Simulation summary

## copper (111) (clean starting surface, added bromine coverage 1.5 nm⁻²), recoil ejection of Br from the surface, topmost Br, bonded to 3 Cu atoms of the slab, initial velocity along the outward normal, 0.66 nm² supercell, T = 0 K
DFT-r2SCAN results
mean length of its Br-Cu bonds to the surface (before the kick): 2.51 Å
Bader charge of the kicked Br (before the kick): -0.44 e
mean Bader charge of the Cu bonded to it (before the kick): 0.10 e